wurtzite zinc oxide, S_O–S_O pair, charge +1, spin 1/2, about Cs symmetry, nucleus: Zn with 3 O at 1.94 to 1.95 Å and 1 S at 2.28 Å, 2.28 Å from the atom with the most spin, mean of 2 alike | PBEsol on HSE06 geometries (remark: this charge is never the stable one) | quadrupole coupling eQVzz/h of ⁶⁷Zn 14.4 MHz | net spin on the atom (in its Voronoi cell) 0.006 electrons